Computed values

hexagonal C in #194, graphite-like structure, [2-1-10] tensile loading, zero lateral and shear stresses by r²SCAN+rVV10 → shortest interatomic distance d(C–C) at the highest stress for pairs that were neighbours before straining 1.35 Å, longest C–C bond length at peak stress (bonds as defined in the unstrained crystal) 1.75 Å
the Σ75 (7-51)[11-2] symmetric tilt grain boundary in rock-salt TaC by r²SCAN (remark: a lower structure may exist; may depend on the cell's size) → d_min(C-C) 1.40 Å, min. C–Ta distance, d_min 2.06 Å, d_min(Ta-Ta) 2.75 Å
Σ3 (112)[1-10] symmetric tilt grain boundary in rock-salt TiC by r²SCAN → closest C-C approach 1.44 Å, shortest carbon-titanium distance 2.01 Å, closest Ti-Ti approach 2.85 Å
(33-62) twinning boundary in the WC-type phase of WC by r²SCAN → d_min(C-C) 2.75 Å, min. C–W distance, d_min 2.03 Å, d_min(W-W) 2.59 Å